Simulation summary

DFT-r2SCAN predicts that Ti3Co3Al (space group #63) has a V/N of 13.6 Å³/atom.
r²SCAN+rVV10 gives KNbWO6 (space group #46) a V/N of 15.6 Å³/atom.
DFT-r2SCAN predicts that Zr4TcZn3 (space group Im-3m) has a V/N of 18.2 Å³/atom.
DFT-HSE06 gives TiSnO4 (space group #65) a V/N of 11.2 Å³/atom.